DFT results

Calculations on Sr2SI2 (space group R-3m) with BEEF-vdW yield a calculated Eg (direct) of 3.670 eV.
Calculations on CHN5O3 (space group Cc, No. 9) with LDA yield a calculated Eg (direct) of 3.154 eV.
Calculations on AlSiSb (space group P3m1, No. 156) with r2SCAN yield a calculated Eg (direct) of 0.328 eV.
Calculations on Cd2Pb3O8 (space group C2/m, No. 12) with TPSS yield a calculated Eg (direct) of 0.294 eV.
Calculations on BaPb2Te3 (space group P-3m1, No. 164) ((0001) plane strained biaxially by -1%) with DD-r²SCANH yield a calculated Eg (direct) of 1.879 eV and a median photon energy of the optical transitions of 3.466 eV.
Calculations on PbRuO3 (space group P21/m, No. 11) (at a pressure of 4 GPa) with rVV10 yield a calculated Eg (direct) of 0.347 eV.
Calculations on SrCu3InTe4 (space group Ama2, No. 40) with PBE0 yield a calculated Eg (direct) of 2.338 eV.
Calculations on Cs2TaOCl5 (space group I4mm) with PBEsol yield a calculated Eg (direct) of 2.760 eV.